We ran phonons alone in r²SCAN, at 300 K on Sc$_{3}$S$_{4}$ [I4/mmm] and found that its electron MFP at 300 K (r²SCAN, incl. SOC correction if any) is 9.1 nm and its intrinsic (phonon-limited) resistivity ρ at 300 K is 26.05 μΩ cm. As measured, Ti2AlC (P63/mmc) has a resistivity of 22.7 μΩ cm (ceramic). We ran phonons alone in r²SCAN, at 300 K on H-phase Ti$_{2}$AlC and found that its electron MFP at 300 K (r²SCAN, incl. SOC correction if any) is 15.6 nm and its intrinsic (phonon-limited) resistivity ρ at 300 K is 11.24 μΩ cm. We ran phonons alone in r²SCAN, at 300 K on La$_{2}$ZnO$_{2}$ [I4/mmm] and found that its electron MFP at 300 K (r²SCAN, incl. SOC correction if any) is 4.4 nm and its phonon-limited electrical resistivity at 300 K (r2SCAN, including any spin-orbit correction) is 65.16 μΩ cm. When Ca$_{4}$YScN$_{4}$ [P3m1] is calculated with phonons alone in r²SCAN, at 300 K, the electron MFP at 300 K (r²SCAN, incl. SOC correction if any) is 52.9 nm and the phonon-limited electrical resistivity at 300 K (r2SCAN, including any spin-orbit correction) is 8.63 μΩ cm.